Computed values

## As in place of Si at the MoSi2(110) (tetragonal) / TiN(111) (Ti-terminated) coincidence interface, 1 solute per 0.71 nm², 4:9 surface unit cell match, twist angle 0.1°, TiN strain 0.9% and 0.6%
DFT (r2SCAN) results
remark: not checked against measurements; an idealized interface, with no sites tried inside the TiN; the conductor would break within itself first
solute energy on the TiN fracture surface minus that on a substitutional site in bulk MoSi2: -2.11 eV